Calculated properties

Crystal; Symmetry; System; Method; Remark; Result
H_i in a-In-Sn-O (In:Sn = 1:1); -; avg. over sites; HISS + transition-state theory with r²SCAN prefactors; "a learned potential made the glass; not checked against measurements"; "log10 of the intersite proton jump rate in Hz at 100 °C, lowest-barrier hop between O sites, charge state +1 2.7; log10 of the intersite proton jump rate in Hz at 250 °C, lowest-barrier hop between O sites, charge state +1 5.7; log10 of the intersite proton jump rate in Hz at 400 °C, lowest-barrier hop between O sites, charge state +1 7.4"
indium gallium oxide (amorphous, 1 In per 1 Ga); -; In atom (bonded to 6 O at 2.06 to 2.49 Å), defect-free quenched configuration #7; LAK on r²SCAN geometries; "such values missed their lab check, which had only other elements; a learned potential made the glass"; ¹¹⁵In nuclear quadrupole coupling constant (C_Q) 337 MHz
[RuO2(C3H3O4)(OH)(H2O)] dissolved in water; -; "trigonal bipyramidal, triplet, ligand bound by 1 carboxyl O, protonated at carboxyl O; ligand, in any protonation state: malonate"; ωB97M-V/SMD//B3LYP-D4 with 12 explicit outer waters; -; total outer-water charge (IAO) 0.20 e
Ir at the Σ9 (221)[1-10] symmetric tilt grain boundary in bcc Mo; -; substituting for Mo 2.2 Å from the boundary plane, one solute atom per 0.89 nm²; r²SCAN; this method missed its lab check; solute binding energy relative to a substitutional site in bulk Mo, negative if bound -0.63 eV
gaseous SbMe2(NiPr2); -; name: (diisopropylamido)dimethylantimony; binary-encounter-Bethe (BEB) theory on G0W0 levels//ωB97X-D3(BJ); not checked against measurements; "Maxwellian EII rate coefficient at kT_e = 2 eV 1.2e-15 m³/s; Maxwellian EII rate coefficient at kT_e = 3 eV 8.2e-15 m³/s; Maxwellian EII rate coefficient at kT_e = 5 eV 4.8e-14 m³/s; Maxwellian EII rate coefficient at kT_e = 10 eV 2.4e-13 m³/s"
Si3H8(ads) → SiH3SiHSiH3(ads) + H(ads) on TaSi2(10-12) (Si termination, Br precoverage 7.9 nm⁻²); -; surface cell area 1.53 nm²; RPBE//rev-vdW-DF2; "the surface itself rearranges; an adsorbed state may be short-lived; it may split as it lands; the layer has a lower arrangement that the search missed; the layer rearranges into a higher form than its reference, and a lower one may exist; may include a further rebuilding of the surface; only an estimate, as no saddle converged; the reactant is unbound in this method, so this means little"; transition-state energy relative to the adsorbed reactant 2.75 eV
the second transition state in the aqueous cleavage of the Si-O bond of Si(OH)3-OH by F⁻; -; "4 further explicit waters, etchant at 1 mol/L, associative path; at this point: Si-O breaks and H transfer"; ωB97M-V/SMD//B3LYP-D4; -; "WBI of the Si–O bond to the leaving group 0.15; partial charge on the central Si from IAO population analysis 1.95 e; IAO atomic charge on the departing O atom -0.91 e"
the reactant complex of the gas-phase reaction Mo((CH3)3CN)2(N(CH3)2)2 + SiH3OH → Mo((CH3)3CN)2(N(CH3)2)(OSiH3) + HN(CH3)2; -; "singlet; second reactant: a molecular model of a lone silanol, in its smallest model; surface modeled: silica"; PBE0-D3(BJ)//ωB97X-D3(BJ); not checked against measurements; ΔH(298 K) relative to separated reactants -39.3 kJ/mol
SiF2* → SiF* + F* on Si-terminated HfSi(210) (b < c < a); -; -; harmonic transition-state theory on RPBE//rev-vdW-DF2; -; "log10 of the forward rate constant in s⁻¹ at 200 °C 10.5; log10 of the forward rate constant in s⁻¹ at 300 °C 10.9; log10 of the forward rate constant in s⁻¹ at 400 °C 11.2; log10 k_b (s⁻¹ per site, unit coverages) at 300 °C 10.6; log10 of the reaction probability per incident gas molecule at 300 °C 0.0"
gaseous molybdenum hexafluoride (MoF6); -; "F atom (bonded to Mo; one of 6 alike), isolated-molecule calculation"; all-electron r²SCAN ΔSCF on r²SCAN+rVV10 geometries; its lab check passed, but lacked some of these elements; F 1s BE shift (reference: F attached to H in HF vapor) -1.16 eV
GaP(110), otherwise clean; -; "reaction PH3(g) + Cl* → PH2* + HCl(g) (exchange with a surface group; the molecule's H atom bonds to the surface group's Cl atom, and the rest of the molecule stays on the surface) at a surface Ga atom, hydrogen attached to an adjacent phosphorus atom, in-plane cell area 1.25 nm²"; r²SCAN+rVV10; the saddle may be that of another motion; "change in zero-point energy from the adsorbed initial state to the transition state -0.06 eV; ΔZPE‡ relative to the separated reactants 0.03 eV"
Ti substituting for Co at the Σ9 (221)[1-10] symmetric tilt grain boundary in fluorite CoSi2; -; 0.79 solute atoms per nm²; RPBE; not checked against measurements; E_seg at the most stable site vs. the same site type in bulk CoSi2 (negative if bound) -1.96 eV
CuAu-I ordered InGaAs2; P-4m2, no. 115; Sn replacing In complexed with C replacing As (SnIn–CAs), In and Ga in alternate (001) planes (the real alloy is mostly random), charge 0, atom: Ga with 1 C at 2.07 Å and 3 As at 2.53 to 2.55 Å, 2.1 Å from the defect; r²SCAN ΔSCF; "such values missed their lab check, which had only other elements; one k-point can split like atoms by about 0.3 eV"; "Ga 2p XPS chemical shift relative to the defect-free host -0.06 eV; initial-state contribution to the Ga 2p core-level shift relative to the perfect crystal -0.11 eV; final-state term of the Ga 2p CLS (referenced to the defect-free bulk) 0.05 eV"
2H-MoSe2; P63/mmc; Er on Mo's site; r²SCAN+rVV10 with HSE06 band edges; "the carriers may be the host's own; such peaks were too low in GaN; this method missed its lab check on levels"; PL band maximum ħω_max for radiative capture of a CBM electron in charge state 0 1.03 eV
indium gallium oxide (amorphous, 1 In per 5 Ga); -; "O atom (bonded to 1 In and 2 Ga; 3.59 Å from the defect) at interstitial H (charge +1; as a hydroxyl; nearest metals Ga at 2.4 Å, Ga at 2.5 Å, Ga at 2.6 Å, Ga at 3.0 Å and Ga at 3.4 Å)"; r²SCAN; "not checked against measurements; a learned potential made the glass; without the cell's charged background, about 0.2 eV higher per unit of positive charge; with the core hole its sign may differ"; "initial-state O 1s core-level binding energy shift relative to the O average in the defect-free film 0.11 eV; initial-state ΔBE(O 1s) vs. the same atom without the defect -0.01 eV"
Pca2₁ Hf0.5Zr0.5O2 with 12.5% Pr on cation sites, compensated by vacancies on 3.12% of O sites; -; fully relaxed, one Hf14Zr14Pr4O62 special quasirandom structure (SQS), single-domain, x_1 along the long axis and x_3 along P, with P referenced to fluorite; HSE; not checked against measurements; "piezoelectric strain constant d33 -1.1 pm/V; piezoelectric strain constant d31 -1.6 pm/V; piezoelectric strain constant d32 -2.2 pm/V; piezoelectric strain constant d15 0.0 pm/V; piezoelectric strain constant d24 7.9 pm/V; effective piezoelectric coefficient d33,f of a clamped film along c -2.32 pm/V"
wurtzite AlN; P6_3mc, no. 186; N monovacancy complexed with Si replacing Al (VN–SiAl), charge +1, spin 1/2, about Cs symmetry, nucleus: N with 4 Al at 1.88 to 1.90 Å, 4.88 Å from the atom with the most spin, mean of 2 alike; HSE; -; "smallest-magnitude principal value of the ¹⁴N hyperfine tensor 11.7 MHz; intermediate-magnitude principal value of the ¹⁴N hyperfine tensor 11.8 MHz; A(¹⁴N) principal value (largest in magnitude) 17.5 MHz; core-polarization correction to the ¹⁴N Fermi-contact hyperfine coupling -1.63 MHz"
gaseous Mg(OMe); -; name: methoxomagnesium; binary-encounter-Bethe (BEB) theory on G0W0 levels//ωB97X-D3(BJ); not checked against measurements; "total ionization cross section at an incident electron energy of 8 eV 0.0957 Å²; total ionization cross section at an incident electron energy of 10 eV 0.711 Å²; total ionization cross section at an incident electron energy of 12 eV 1.58 Å²; total ionization cross section at an incident electron energy of 15 eV 2.69 Å²; total ionization cross section at an incident electron energy of 20 eV 4.58 Å²; total ionization cross section at an incident electron energy of 30 eV 6.83 Å²"
a-InGaZnO (In:Ga:Zn = 3:1:1); -; "Ga atom (neighbours O at 1.81, 1.82, 1.89 and 1.95 Å; nearest metal In at 3.00 Å), defect-free quenched configuration #6"; HSE06 ΔSCF on r²SCAN geometries; "not checked against measurements; a learned potential made the glass"; XPS chemical shift ΔE_b of the Ga 2p level relative to its mean in the defect-free film 0.37 eV
a-InGaZnO (In:Ga:Zn = 2:3:1); -; "O atom (of a hydroxyl; neighbours Ga at 1.96 Å (which has 5 O), Ga at 2.09 Å (5 O), In at 2.19 Å (6 O); H at 0.989 Å; 0.99 Å from the defect) at interstitial H (charge +1; as a hydroxyl; nearest metals Ga at 2.6 Å, Ga at 2.6 Å, In at 2.7 Å, Zn at 2.8 Å and Ga at 2.8 Å), broadening of 1 eV, energy axis shifted so the ZnO peak matches experiment"; LAK with a full core hole on r²SCAN geometries; "not checked against measurements; a learned potential made the glass; includes a lasting rearrangement of the glass"; "maximum cross-section σ_max of the 1st of 3 O K-edge absorption peaks 0.97 Mb; O K-edge absorption cross section at the 2nd of 3 peaks 1.01 Mb; O K-edge XANES peak cross-section (peak 3 of 3) 1.08 Mb"
near-interface V_O, SiO2 on the polar faces of Al0.25Ga0.75N; -; 1.1 Å into the amorphous SiO2 from interface 2, the N face, (000-1), of Al0.25Ga0.75N against SiO2, total charge 0, reaction: Si-Si + a free H atom → Si• + H-Si, or a bridge of H; r²SCAN+rVV10 + transition-state theory with a kT/h prefactor; "one path at one site in one model; not checked against measurements"; "log10(k_forward [s⁻¹]), ZPE included, at 125 °C 6.7; log10(k_forward [s⁻¹]), ZPE included, at 400 °C 9.5; log10(k_reverse [s⁻¹]) at 125 °C, incl. ZPE -6.3; log10(k_reverse [s⁻¹]) at 400 °C, incl. ZPE 1.8"
restructured bare β-Si3N4(0001) after 2 N → 3 O substitution at 1.3 nm⁻²; -; reaction 2 N(surface) + 3 H2O(g) → 3 O(surface) + 2 NH3(g), 1.50 nm² surface cell; RPBE//r²SCAN+rVV10; "not checked against measurements; a rebuilt layer, which a real surface needn't reach; its edge-sharing tetrahedra may be unusually reactive"; "coverage-averaged reaction energy, 0 → this coverage -5.08 eV; interval-averaged reaction energy (coverage from 0.7/nm² to the current coverage) -5.81 eV"
SiO2(101) (α-cristobalite, 4.9 single silanols/nm²); -; "reaction O-AlEt(OH)* + H2O → O-Al(OH)2* + C2H6 (co-reactant's ligand exchange; following O-H* + AlEt3 → O-AlEt2* + C2H6 and then O-AlEt2* + H2O → O-AlEt(OH)* + C2H6; the grafted Al is bonded to one O and one OH of the surface), 1.63 nm² supercell"; HSE06-D3(BJ)//r²SCAN+rVV10 with a CCSD(T) cluster correction; "not checked against measurements; includes a rearrangement of the surface"; initial-state adsorption energy ΔE_ads (negative if energetically favourable) -1.03 eV
gaseous SnF(NH2)3; -; name: triamidofluorotin; binary-encounter-Bethe (BEB) theory on Hartree-Fock orbitals with an ωB97M-V threshold; this method missed its lab check; maximum total electron ionization cross section σ_max 11.6 Å²
indium gallium oxide (amorphous, 1 In per 2 Ga); -; "In atom (with a share of the trapped electrons; neighbours O at 2.13, 2.18, 2.23, 2.25 and 2.55 Å; nearest metal In at 2.86 Å; 4.11 Å from the defect) at an O vacancy holding one H (charge -1; as H on metal; the missing O was bonded to 3 Ga; nearest metals Ga at 1.9 Å, Ga at 2.1 Å, Ga at 2.4 Å, Ga at 2.7 Å and Ga at 3.4 Å)"; r²SCAN; "not checked against measurements; a learned potential made the glass; it may ionize in a larger cell; metals trap two of the electrons, and in HSE06 such forms are almost never as stable as charge +1; without the cell's charged background, about 0.2 eV higher per unit of positive charge; with the core hole its sign may differ"; "initial-state In 1s core-level binding energy shift relative to the In average in the defect-free film -0.01 eV; initial-state ΔBE(In 1s) vs. the same atom without the defect -0.21 eV"
•In≡P2O dangling bond with an added F, near the Al2O3/InP(001) interface with In termination; -; within InP at 0.3 Å from interface 2, formed by Al2O3 and the lower InP(001) surface ending in a cation plane; HSE; "one site in one model; the defect moves or rebonds away from this site; the site was built around H, so may be tight; a lower structure may be missing; the passivant also bonds to other atoms; not checked against measurements"; "passivation reaction energy relative to F2 molecules, with the Fermi level at InP midgap (negative if exothermic) -3.71 eV; passivation energy using HF, liberating 1/2 H2, negative when exothermic, with E_F at gap centre of InP -0.81 eV"
am-HfO2 with a surface OH concentration of 6.7 per nm²; -; "Si atom (in SiH3; bonded to 3 H, and to O of the surface) of reacted SiH3Cl (split into SiH3 (on O) and Cl (on Hf)), at a coverage of 0.84/nm²"; HSE06 ΔSCF on r²SCAN+rVV10 geometries; "its lab check passed, but had no case like this; one small patch, and a learned potential made the glass; other products may be lower"; BE(Si 2p3/2) relative to E_vac of the surface prior to adsorption (single-line experimental calibration) 105.90 eV
a-InGaZnO (In:Ga:Zn = 1:3:2); -; "Ga atom (neighbours O at 1.83, 1.83 and 1.94 Å; H at 1.55 Å; nearest metal Zn at 2.78 Å; 1.55 Å from the defect) at interstitial H (charge -1; as H on metal; nearest metals Ga at 1.6 Å, Zn at 2.3 Å, Zn at 2.4 Å, Ga at 2.7 Å and Zn at 3.1 Å)"; r²SCAN; "not checked against measurements; a learned potential made the glass; usually not the lowest form at this charge; without the cell's charged background, about 0.2 eV higher per unit of positive charge; with the core hole its sign may differ"; "initial-state Ga 1s core-level binding energy shift relative to the Ga average in the defect-free film 0.07 eV; initial-state ΔBE(Ga 1s) vs. the same atom without the defect -0.15 eV"
hydroxylated α-Al2O3(0001), with 15.3 bridging OH per nm²; -; "reaction O-WCl4* + H2O → O-WCl3(OH)* + HCl (co-reactant's ligand exchange; following O-H* + WCl5 → O-WCl4* + HCl; the grafted W is bonded to one O of the surface), 1.37 nm² cell"; RPBE//r²SCAN+rVV10; r2SCAN+rVV10 missed its lab check on barriers; "E_a from the adsorbed state 0.68 eV; apparent activation energy (TS relative to the separated reactants) 0.43 eV; activation energy of the reverse reaction starting from the adsorbed products 0.40 eV; ΔE‡_overall, largest rise from any state to a subsequent one, desorption step included 0.68 eV"
calcium and silicon co-doped GaN, hexagonal BN-like polymorph with planarity enforced, 16.7% and 16.7% of cation sites respectively; -; epitaxial constraint: wurtzite-phase (0001), biaxial strain 0%, single quasirandom configuration, Ga32Ca8Si8N48; r²SCAN; not checked against measurements; "a 3.241 Å; lattice parameter c 5.199 Å"
gallium zinc oxide (amorphous, 2 Ga per 1 Zn); -; O atom (neighbours Ga at 1.89 Å (which has 4 O), Ga at 1.96 Å (5 O), Ga at 2.17 Å (5 O), Ga at 2.18 Å (5 O)), sample 2, generated by quenching, no defect introduced, smeared by 1 eV, energy axis anchored to the peak position measured for ZnO; r²SCAN with half a core hole; "not checked against measurements; a learned potential made the glass"; "maximum cross-section σ_max of the 1st of 3 O K-edge absorption peaks 1.33 Mb; O K-edge absorption cross section at the 2nd of 3 peaks 0.83 Mb; O K-edge XANES peak cross-section (peak 3 of 3) 0.50 Mb"
a-InGaZnO (In:Ga:Zn = 1:2:1); -; "O atom (bonded to 1 In, 1 Ga and 1 Zn; 2.73 Å from the defect) at an O vacancy holding one H (charge +1; as H on metal; the missing O was bonded to 2 Ga and 1 Zn; nearest metals Ga at 1.7 Å, Zn at 2.2 Å, Ga at 2.9 Å, Ga at 3.0 Å and Zn at 3.3 Å)"; r²SCAN; "not checked against measurements; a learned potential made the glass; includes a lasting rearrangement of the glass; without the cell's charged background, about 0.2 eV higher per unit of positive charge; with the core hole its sign may differ"; "initial-state O 1s core-level binding energy shift relative to the O average in the defect-free film 0.12 eV; initial-state ΔBE(O 1s) vs. the same atom without the defect 0.06 eV"